First-principles data

C2* → 2 C* on the Ru(0001) surface; harmonic transition-state theory on optB88-vdW//rev-vdW-DF2 (remark: the same calculation in rev-vdW-DF2 missed its lab check on barriers); log10 of the forward rate coefficient in s⁻¹ at 200 °C 1.0; log10 of the forward rate coefficient in s⁻¹ at 300 °C 3.1; log10 of the forward rate coefficient in s⁻¹ at 400 °C 4.6; log10 of the backward rate constant in site⁻¹ s⁻¹ at 300 °C and unit coverages -3.3
the reaction IrO(CH2CHCHCH2)* → Ir(CH2CHCHCH2)* + O* on Ir(211); harmonic transition-state theory on rev-vdW-DF2 (remark: this method missed its lab check on barriers; the barrier may be far too high, as the path may not begin at the reactant's lowest pose); log10 of the forward rate coefficient in s⁻¹ at 200 °C 5.9; log10 of the forward rate coefficient in s⁻¹ at 300 °C 7.2; log10 of the forward rate coefficient in s⁻¹ at 400 °C 8.1; log10 of the backward rate constant in site⁻¹ s⁻¹ at 300 °C and unit coverages 1.1